Calculated properties

Calculations on AlScLu2O6 (space group C2/m) (-1.5% uniaxial strain along [010]) with PBEsol yield a frequency of the lowest Γ-point optical mode (negative values denote imaginary frequencies) of -70.11 1/cm, an average ε∞ of 4.537 and a polarization-averaged long-wavelength refractive index of 2.130.

With HSE06, we obtain for In2BiScO6 (space group P-6m2) a cell volume per atom of 14.0 Å^3/atom.